When cubic Re3As7 (space group No. 229) is calculated with DFT-HSE06, the calculated E_gap with SO coupling is 0.00 eV. We ran r2SCAN+rVV10 on monoclinic La4AuTe2Se (space group No. 10) and found that its calculated E_gap with SO coupling is 0.00 eV. We ran DFT-r2SCAN on trigonal Hf2Zr3N4 (space group No. 164) and found that its calculated E_gap with SO coupling is 0.00 eV. When monoclinic SnSbP (space group No. 8) is calculated with r2SCAN+rVV10, the calculated E_gap with SO coupling is 0.00 eV. We ran r2SCAN+rVV10 on tetragonal SrPt2Bi4 (space group No. 136) and found that its calculated E_gap with SO coupling is 0.00 eV. When hexagonal Hf3PtCu2Zn3 (space group No. 189) is calculated with DFT-r2SCAN, the calculated E_gap with SO coupling is 0.00 eV. When cubic Zr3AuN (space group No. 221) is calculated with DFT-r2SCAN, the calculated E_gap with SO coupling is 0.00 eV. We ran r2SCAN+rVV10 on monoclinic K2LaPaS4 (space group No. 10) and found that its calculated E_gap with SO coupling is 0.00 eV. We ran DFT-HSE06 on orthorhombic Pb15TiO17 (space group No. 25) and found that its calculated E_gap with SO coupling is 1.88 eV. We ran DFT-r2SCAN on orthorhombic WMo2 (space group No. 63) and found that its calculated E_gap with SO coupling is 0.00 eV. When monoclinic Sc2HfZr6 (space group No. 12) is calculated with DFT-r2SCAN, the calculated E_gap with SO coupling is 0.00 eV. When monoclinic Hf3Au2Ga4 (space group No. 12) is calculated with DFT-r2SCAN, the calculated E_gap with SO coupling is 0.00 eV. When monoclinic Tl6SeS2 (space group No. 12) is calculated with DFT-HSE06, the calculated E_gap with SO coupling is 0.00 eV. We ran DFT-r2SCAN on orthorhombic Y2Ir2ZnAl (space group No. 72) and found that its calculated E_gap with SO coupling is 0.00 eV. When hexagonal Sc4InN3 (space group No. 194) is calculated with DFT-HSE06, the calculated E_gap with SO coupling is 0.00 eV. When Tm5Sb3 (space group Pnma) is calculated with r2SCAN+rVV10 (remark: 4f levels left out), the calculated E_gap with SO coupling is 0.00 eV. When tetragonal ThSiSe (space group No. 139) is calculated with DFT-HSE06, the calculated E_gap with SO coupling is 0.00 eV. We ran DFT-r2SCAN on orthorhombic MgCoIr (space group No. 74) and found that its calculated E_gap with SO coupling is 0.00 eV. We ran DFT-r2SCAN on tetragonal Sc3NiIr2 (space group No. 123) and found that its calculated E_gap with SO coupling is 0.00 eV. When orthorhombic Ba2RhIrSn4 (space group No. 38) is calculated with DFT-r2SCAN, the calculated E_gap with SO coupling is 0.00 eV. When orthorhombic Pd2Pt3Zn3 (space group No. 71) is calculated with DFT-r2SCAN, the calculated E_gap with SO coupling is 0.00 eV. We ran DFT-HSE06 on hexagonal BiRh2Te2 (space group No. 194) and found that its calculated E_gap with SO coupling is 0.00 eV. We ran DFT-r2SCAN on Nb12Sn3As (space group Pmmm) and found that its calculated E_gap with SO coupling is 0.00 eV. When tetragonal Rh3Ir2Pd (space group No. 123) is calculated with DFT-r2SCAN, the calculated E_gap with SO coupling is 0.00 eV. We ran DFT-r2SCAN on tetragonal Sr2Ir3InSn4 (space group No. 115) and found that its calculated E_gap with SO coupling is 0.00 eV. When trigonal Ba3SnSb2O9 (space group No. 164) is calculated with DFT-HSE06, the calculated E_gap with SO coupling is 0.00 eV. We ran r2SCAN+rVV10 on hexagonal Y6TiBi2 (space group No. 189) and found that its calculated E_gap with SO coupling is 0.00 eV. We ran DFT-r2SCAN on orthorhombic ordered W0.8125Mo0.1875 (space group No. 38) and found that its calculated E_gap with SO coupling is 0.00 eV. We ran DFT-r2SCAN on orthorhombic Ba3Co2Sn7 (space group No. 65) and found that its calculated E_gap with SO coupling is 0.00 eV. When cubic ZnSi64 (space group No. 215) is calculated with DFT-HSE06, the calculated E_gap with SO coupling is 0.16 eV. When monoclinic Mg2Au2Ga3 (space group No. 12) is calculated with DFT-r2SCAN, the calculated E_gap with SO coupling is 0.00 eV. We ran DFT-HSE06 on tetragonal La4SiTe3 (space group No. 139) and found that its calculated E_gap with SO coupling is 0.00 eV.